{"compound": "tetragonal LaPtBN", "space_group": "P4/nmm", "method": "LDA", "density of states within about 0.2 eV of the Fermi level [states/eV per atom]": 0.306}
{"compound": "orthorhombic BaCaAg2Sn2", "space_group": "Imm2", "method": "PBEsol", "density of states within about 0.2 eV of the Fermi level [states/eV per atom]": 0.368, "shear modulus (Hill average) [GPa]": 24.94, "Young's modulus (Hill average) [GPa]": 63.97, "Poisson's ratio (Hill average)": 0.282, "longitudinal speed of sound in a polycrystal [km/s]": 3.526, "transverse speed of sound in a polycrystal [km/s]": 1.942}
{"compound": "tetragonal CaCu2GaGe", "space_group": "I4mm", "method": "SG4", "density of states within about 0.2 eV of the Fermi level [states/eV per atom]": 0.411}
{"compound": "rhombohedral In4GaAsBi4", "space_group": "R3m", "method": "optB88-vdW", "density of states within about 0.2 eV of the Fermi level [states/eV per atom]": 0.119}